DFT results

HSE06 hybrid DFT predicts that monoclinic In3AlN4 (space group Pc, #7) has a theoretical max. energy gap near EF of 1.506 eV and a theoretical HOMO-LUMO energy gap ΔEHL of 1.506 eV.

r2SCAN+SOC gives tetragonal Hf3Si2 (space group P4/mbm, #127) a density of electronic states g(E) within roughly 0.4 eV on either side of the Fermi level of 0.620 states/eV per atom.

mTASK predicts that orthorhombic Cd2Mg5ZnTe8 (space group Amm2, #38) has an electron band mass of 0.24 m0.

BLYP predicts that the (0 1 0) surface plane of orthorhombic RuPdGeSi (space group Pmn21, #31) (11.3 Å thick film) has a work function of 4.23 eV.

HSE06 hybrid DFT gives the (0 0 1) surface plane of orthorhombic Ag2Cu (space group Fmmm, #69) (16.4 Å thick film) a theoretical energy gap of 0.00 eV.

r2SCAN meta-GGA gives the (1 0 0) surface plane of orthorhombic SiGe (space group Pmma, #51) (H-passivated thin film, t = 7.8 Å) an ionisation energy of 4.67 eV.

HSE06 hybrid DFT gives TiWO5 (space group Pmm2) a theoretical max. energy gap near EF of 1.544 eV and a theoretical HOMO-LUMO energy gap ΔEHL of 1.544 eV.

HISS predicts that monoclinic Ga3Al2NP4 (space group Cm, #8) (remark: doubtful) has an electron band mass of 0.23 m0.

B3PW91 predicts that Ba2VO4 (space group P21/c) (remark: doubtful) has a theoretical max. energy gap near EF of 2.676 eV.

PET-MAD-S 1.6 (machine-learned potential) predicts that Nb(Zr) in tetragonal ZrNi4P2 (space group P42/mnm, #136) (site fraction 1/4) has a substitutional energy of 1.27 eV.

rVV10+SOC gives ThCrS3 (space group Pnma) (remark: not the ground state) a density of electronic states g(E) within roughly 0.4 eV on either side of the Fermi level of 0.459 states/eV per atom, a largest local magnetic moment (spin contribution) of 1.974 μB and a max. abs. orbital moment on a single atom of 0.011 μB.

DFT (PBEsol) gives LaNi2In (space group R-3m) a heat of formation of -0.37 eV atom⁻¹.

MS-PBEl gives a (110)-oriented slab of Au4Si (ca. 8 Å thick, outermost gold exchanged for cadmium) a work function of 3.60 eV.

r2SCAN+D3(BJ)-ATM predicts that the (0 1 0) surface plane of monoclinic Rb2SrSn2Se4 (space group C2/m, #12) (4.2 Å thick film) has an ionisation energy of 4.60 eV.

HSE06 hybrid DFT predicts that hexagonal LaGdCd6 (space group P-6m2, #187) has a net spin moment of 0.93 Bohr magnetons per atom.

DFT (PBEsol) gives Bi substituting for Pd (4-fold site) in Pd2Si (space group P31m) (1 in 18) a substitutional energy of 4.01 eV.

HSE06 hybrid DFT gives rhombohedral LiBaSr3Bi3O12 (space group R-3m, #166) an electron band mass of 0.35 m0.

DSH predicts that monoclinic NaAg3Al2B2S8 (space group C2, #5) has a median energy of optical transitions of 7.809 eV.

r2SCAN meta-GGA gives CaNb3O8 (space group Cm) an average distance from Nb to its 5 nearest neighbors of 1.991 angstrom.

DFT-LDA gives Zn(As) in ThCr2Si2-type BaRu2As2 (25% Zn-doped) a density of electronic states g(E) within roughly 0.4 eV on either side of the Fermi level of 0.554 states/eV per atom.

LAK gives tetragonal Cs2YbBr4 (space group I4/mmm, #139) an atomic volume of 40.8 A^3/atom.

DFT (PBEsol) predicts that tetragonal CaRhP (space group I41md, #109) has an elastic stiffness constant C33 of 209.9 GPa, an elastic stiffness constant C44 of 36.67 GPa, a Poisson's ratio (Hill) of 0.340, an isotropic aggregate VP of 5.623 km s⁻¹, a polycrystalline shear wave velocity of 2.769 km s⁻¹ and an elastic Debye temperature θD of 348.9 K.

mBEEF predicts that cubic TiFeCoGa (space group F-43m, #216) has a theoretical energy gap of 0.35 eV.

SevenNet-0 (machine-learned potential) gives CsKOs2F12 (space group R-3m) an atomic volume of 17.9 A^3/atom.

BLYP+D3(BJ) gives the (0 1 0) surface plane of monoclinic SrCa5O6 (space group C2/m, #12) (15.4 Å thick film) (remark: doubtful: it includes the strain energy of another functional's geometry) a surface formation energy of 2.41 J m⁻².

r2SCAN meta-GGA predicts that Ba(Sr) in tetragonal Sr2CoPdN (space group P4/mmm, #123) (site fraction 1/12) has a substitutional energy of 0.27 eV.

r2SCAN meta-GGA predicts that C(N) in tetragonal FePdNi2N (space group P4/mmm, #123) (site fraction 1/6) (remark: doubtful: it includes the strain energy of another functional's geometry) has a substitutional energy of 1.04 eV.

DFT (PBEsol) predicts that the (0 0 1) surface plane of orthorhombic VB (space group Pnma, #62) (6.4 Å thick film) has a surface formation energy of 4.42 J m⁻².

r2SCAN+rVV10 gives triclinic Na4NiTeO6 (space group P-1, #2) a theoretical max. energy gap near EF of 2.355 eV and a theoretical HOMO-LUMO energy gap ΔEHL of 2.355 eV.

r2SCAN meta-GGA gives the (11-20) surface plane of hexagonal Ti4InSnC2 (space group P-6m2, #187) (7.8 Å thick film) a surface formation energy of 2.21 J m⁻².

r2SCAN meta-GGA gives hexagonal Na3Ba3PBi2 (space group P-62m, #189) an atomic volume of 34.6 A^3/atom.

r2SCAN-L predicts that the (1 1 1) surface plane of cubic La6CSb2 (space group Fm-3m, #225) (17.3 Å thick film) has a density of electronic states g(E) within roughly 0.2 eV on either side of the Fermi level of 1.315 states/eV per atom.